Computed values

ZrCoSn in P-62m / r²SCAN / theoretical density 8.44 g/cm3 / energy above the lowest-energy combination of other phases 20 meV per atom / energy of cohesion 5.00 eV/atom / total density of states (TDOS) at E_F 0.22 per eV per atom
Er2Mn2Si2C in C2/m / r²SCAN / theoretical density 7.62 g/cm3 / energy above the lowest-energy combination of other phases -38 meV per atom / total density of states (TDOS) at E_F 0.46 per eV per atom
TiTa6Mo5 in Cmmm / r2SCAN+rVV10 / theoretical density 13.45 g/cm3 / energy above the lowest-energy combination of other phases 20 meV per atom / energy of cohesion 7.23 eV/atom / total density of states (TDOS) at E_F 0.93 per eV per atom
hexagonal Ga2Ni3Zr in P63/mmc / r²SCAN / theoretical density 8.30 g/cm3 / energy above the lowest-energy combination of other phases 3 meV per atom / energy of cohesion 4.74 eV/atom / total density of states (TDOS) at E_F 0.51 per eV per atom
orthorhombic AlTa3C in Cmcm / r2SCAN+rVV10 / theoretical density 13.17 g/cm3 / energy above the lowest-energy combination of other phases 36 meV per atom / energy of cohesion 7.77 eV/atom / total density of states (TDOS) at E_F 0.34 per eV per atom
Mo5Cr11 in Pm, no spin / r2SCAN+rVV10 / theoretical density 8.59 g/cm3 / energy of cohesion 4.18 eV/atom / total density of states (TDOS) at E_F 0.559 per eV per atom
cubic Ga3Co8Fe4Ge in Pm-3m / r²SCAN / theoretical density 8.87 g/cm3 / energy above the lowest-energy combination of other phases -2 meV per atom / energy of cohesion 4.56 eV/atom / total density of states (TDOS) at E_F 0.24 per eV per atom
CsCd4As3 in P4/mmm / r²SCAN / theoretical density 5.97 g/cm3 / energy above the lowest-energy combination of other phases -14 meV per atom / energy of cohesion 2.06 eV/atom
monoclinic Al3Mn4 in C2/m / r²SCAN / theoretical density 4.94 g/cm3 / energy above the lowest-energy combination of other phases 112 meV per atom / energy of cohesion 3.56 eV/atom / total density of states (TDOS) at E_F 0.75 per eV per atom
tetragonal Ga2Te5 in I4/m / r2SCAN+rVV10 / theoretical density 5.87 g/cm3 / energy above the lowest-energy combination of other phases -15 meV per atom / energy of cohesion 2.94 eV/atom [measured: density = 5.85 g/cm³ (tetragonal)]
stannite CuZn2GaSe4 in I-42m / r²SCAN / theoretical density 5.41 g/cm3 / energy above the lowest-energy combination of other phases 4 meV per atom / energy of cohesion 3.18 eV/atom
rhombohedral CuIr in R-3m / r²SCAN / theoretical density 16.20 g/cm3 / energy above the lowest-energy combination of other phases 88 meV per atom / energy of cohesion 5.42 eV/atom / total density of states (TDOS) at E_F 1.02 per eV per atom